- half-Heusler TiPtSn, temperature: 300: HSE06 largest principal value of the lattice thermal conductivity tensor at 300 K (HSE06, phonon BTE) 19.94 W/(m·K), average isotopically pure lattice thermal conductivity at 300 K (BTE, HSE06) 20.48 W/(m·K), proportion of heat-carrying phonon scattering due to 4-phonon interactions at 300 K (Peierls-Boltzmann equation, HSE06 hybrid functional) 4.0 %, phonon mean-free-path at a normalised accumulated thermal conductivity of 0.5 at 300 K (Peierls–Boltzmann equation, HSE06) 138.8 nm, lattice contribution to the a-axis thermal conductivity at 300 K (HSE06 + BTE) 19.94 W/(m·K), κ_ph,b (300 K, HSE06 BTE) 19.94 W/(m·K)